First-principles data

Q: What does r2SCAN+rVV10 give for a Ga atom (bonded to 3 Cl, and to O of the surface) of intact adsorbed GaCl3 on α-SiO2(0001) (quartz) with 9.7 geminal Si–OH groups per nm² (surface coverage 0.70 nm⁻²)?
A: The shortest bond length Ga-Cl is 2.13 Å, the longest bond length Ga-Cl is 2.17 Å, the bond length Ga-O (to the surface) is 1.99 Å and the height above the adsorbate-free surface's top heavy atom is 1.8 Å.